Computed values

* orthorhombic AsBiCu2O6 (Pnma): r2SCAN+U computed bandgap energy 2.06 eV
* orthorhombic N4NbTi (Cmcm): r²SCAN crystal density 4.80 g/cm^3, cohesive energy E_c 6.00 eV per atom, density of states at the Fermi level 0.441 per eV per atom
* hexagonal hafnium silicate (HfSiO4) (P6_422): PBE0 computed minimum direct band gap 7.11 eV, crystal density 3.98 g/cm^3, signed distance to the hull of all other phases (positive above) 175 meV atom⁻¹; vs measured: HfSiO4 (tetragonal, I41/amd): density = 7 g/cm³ (298 K)
* monoclinic AgCs3 (P2_1/m), (0 0 1) facet: r²SCAN surface energy γ 0.08 J/m2
* CaB3O5(OH) (Pna21): r²SCAN CB to CB+1 separation ΔE at the CBM k-point 0.61 eV, minimum energy spacing between the highest and second-highest valence bands near the band edge 0.00 eV, hole effective mass in the lightest direction 5.56 m_0, maximum eigenvalue of the hole effective-mass tensor 17.16 m_0, splitting between the spin-up and spin-down valence band maxima 0.00 eV, splitting between the top two valence bands at the VBM 0.08 eV
* LiSiC2 (P-4n2): r²SCAN total magnetic moment per atom 0.00 μ_B/atom
* Nb3Tc2Ru2Zn2 (I4/mmm): PBEsol modulus of rigidity 99 GPa, Young's modulus 259 GPa
* tetragonal BC2Sc2 (I4/mmm), spin-orbit: if heavy: isotropic Eliashberg theory in r2SCAN r2SCAN-based isotropic Migdal–Eliashberg critical temperature corrected for spin-orbit interaction where applicable 0.0 K